{"compound": "fluorine at a Σ5 coincidence-site-lattice symmetric tilt boundary in fcc Cu, (310) plane and [001] tilt axis", "system": "dopant on Cu site, 2.47 dopant atoms/nm²", "method": "PBEsol + Landauer transport", "remark": "the same calculation in r2SCAN missed its lab check on pure metals' clean boundaries", "ΔγGB (specific resistance change from the clean GB) [fΩ m²]": 0.225, "specific resistance (resistance × area) [fΩ m²]": 0.377, "mean electron reflection probability [%]": 30.2, "conductance per area from the Landauer formula [×10¹⁵ S/m²]": 0.8006}
{"compound": "Ta-decorated Σ7(321)/[1̄11] STGB in bcc-Mo", "system": "dopant on Mo site, 1.08 dopant atoms/nm²", "method": "r2SCAN + Landauer transport", "remark": "this method missed its lab check on pure metals' clean boundaries; may not be converged", "ΔγGB (specific resistance change from the clean GB) [fΩ m²]": 0.032, "specific resistance (resistance × area) [fΩ m²]": 0.798, "mean electron reflection probability [%]": 48.8, "conductance per area from the Landauer formula [×10¹⁵ S/m²]": 0.6107}